Calculated properties

Formula, Space group, Case, Functional, Remark, Result
TiMnRuAl, F-43m, "zinc incorporated on the manganese sublattice, site fraction 1/8", DFT (PBEsol), -, density of states within about 0.4 eV of the Fermi level 0.770 states/eV per atom; spin polarisation near the Fermi level -65.34 %; net spin moment of the cell 11.9 μB; largest spin moment on one atom 2.504 μB
K2HfNbO6, Fm-3m, -, r²SCAN+SOC, -, density of states within about 0.4 eV of the Fermi level 0.483 states/eV per atom
BaIr2PdGa4, R-3m, "neutral palladium vacancy, 32-site supercell", r2SCAN meta-GGA, -, density of states within about 0.4 eV of the Fermi level 0.385 states/eV per atom
La5B2N4O2, P-1, "fluorine incorporated on the oxygen sublattice, site fraction 1/4", vdW-DF-C09, -, density of states within about 0.4 eV of the Fermi level 0.264 states/eV per atom
MAX-phase Ta2GaC, -, "cobalt incorporated on the tantalum sublattice, site fraction 1/16", DFT-LDA, -, density of states within about 0.4 eV of the Fermi level 0.404 states/eV per atom
ScZrCoZn, F-43m, "hafnium incorporated on the zirconium sublattice, 12.5% Hf doping", HSE06 hybrid DFT, -, density of states within about 0.4 eV of the Fermi level 0.463 states/eV per atom; spin polarisation near the Fermi level 12.36 %; net spin moment of the cell 5.578 μB; largest spin moment on one atom 1.870 μB
layered perovskite Sr2RuO4, I4/mmm, "scandium incorporated on the ruthenium sublattice, site fraction 1/5", HSE06 hybrid DFT, -, density of states within about 0.4 eV of the Fermi level 0.246 states/eV per atom
Ti3Mo2Ni, P4/mmm, -, DFT (PBEsol), -, density of states within about 0.4 eV of the Fermi level 1.069 states/eV per atom
Nb3Mo9Al4, P-4m2, -, HSE06 hybrid DFT, -, density of states within about 0.4 eV of the Fermi level 0.309 states/eV per atom
LiIrSn4, Fmmm, "silver incorporated on the lithium sublattice, site fraction 1/4", DFT (PBEsol), -, density of states within about 0.4 eV of the Fermi level 0.257 states/eV per atom
Hf5In3, Cmmm, "neutral indium vacancy (next to 8 Hf and 4 In), 32-site supercell", r2SCAN meta-GGA, -, density of states within about 0.4 eV of the Fermi level 0.767 states/eV per atom
Mo4Ni3, Cmmm, "Fe substituting for Mo (15-fold site), 1 in 16", r²SCAN+rVV10, "doubtful: the cells may be in different spin or electronic states, so their differences needn't come from the stated change", density of states within about 0.4 eV of the Fermi level 0.951 states/eV per atom
Ti3WCo2, P4/mmm, -, HSE06 hybrid DFT, -, density of states within about 0.4 eV of the Fermi level 0.598 states/eV per atom
Ta4Se3S5, Cm, -, r2SCAN meta-GGA, -, density of states within about 0.4 eV of the Fermi level 0.438 states/eV per atom
V2CrW, Imm2, -, DFT (PBEsol), doubtful: it relaxed to a cell whose proportions differ from the given one's by over 8%, density of states within about 0.4 eV of the Fermi level 0.906 states/eV per atom; energy of mixing from V3W and Cr3W in the Immm structure -48.85 meV/atom
PdF5, C2/c, -, HSE06+D3(BJ), -, density of states within about 0.4 eV of the Fermi level 0.413 states/eV per atom
MoSi3C4, P1, -, DFT (PBEsol), -, density of states within about 0.4 eV of the Fermi level 0.351 states/eV per atom
Ba2PdAg3Sb4, P-4m2, "copper incorporated on the silver sublattice (4-fold site), site fraction 1/12", N12, -, density of states within about 0.4 eV of the Fermi level 0.425 states/eV per atom
rock-salt InAs, Fm-3m, -, HSE06 hybrid DFT, -, density of states within about 0.4 eV of the Fermi level 0.491 states/eV per atom
ordered PtSe1.2Te0.8, P3m1, "chlorine incorporated on the selenium sublattice (site 4 of 6), site fraction 1/18", r²SCAN+D3(BJ), -, density of states within about 0.4 eV of the Fermi level 0.309 states/eV per atom
Mg4LaZn8, C2/m, "Cd substituting for Mg, 1 in 8", HSE06 hybrid DFT, -, density of states within about 0.4 eV of the Fermi level 0.237 states/eV per atom
Ti3GaC, C2/m, "tantalum incorporated on the titanium sublattice (next to 1 C), site fraction 1/18", DFT (PBEsol), -, density of states within about 0.4 eV of the Fermi level 0.745 states/eV per atom
Sc6GeAs2Te3, P-1, "neutral antisite germanium on the scandium sublattice (next to 2 As, 1 Ge and 3 Te), 36-site supercell", DFT (PBEsol), -, density of states within about 0.4 eV of the Fermi level 0.348 states/eV per atom
1T-TaS2, -, "lanthanum incorporated on the tantalum sublattice, site fraction 1/9", r²SCAN+D3(BJ), -, density of states within about 0.4 eV of the Fermi level 0.452 states/eV per atom